* bare C54 TiSi2(001) surface, tetrakis(dimethylamido)hafnium adsorbed on a full inhibitor layer of acetylacetone (enol) (bound by Hacac → C5H7O2* + H*; 2.6 per nm²), less one molecule per cell,, 1.57 nm² cell: r²SCAN+rVV10 (remark: the slab has a lower form) d_min(Hf_molecule–Si_surface) 2.95 Å, d_min(N_molecule–Ti_surface) 2.16 Å, height of the precursor Hf atom above the topmost heavy atom of the undisturbed layer -1.2 Å, net Bader charge on the adsorbed molecule -0.12 e